Q: What does HSE06 on r2SCAN geometries give for a Zn atom (bonded to 4 O; 3.02 Å from the defect) at an O vacancy holding one H (charge -1; as H on metal; the missing O was bonded to 2 Ga and 1 Zn; nearest metals Ga at 1.4 Å, Ga at 1.4 Å, Zn at 1.9 Å, Ga at 3.8 Å and In at 3.8 Å) in amorphous InGaZnO4 of low density (5.24 g/cm³) (remark: such values missed their lab check; a learned potential made the glass; metals trap two of the electrons, and in HSE06 such forms are almost never as stable as charge +1; the sign means little, as η is near 1)?
A: The ⁶⁷Zn quadrupole coupling constant (C_Q) is 24.5 MHz.